At the r2SCAN meta-GGA level, the (001) surface of Zr4N5 in I4/m shows a work function of 2.81 eV.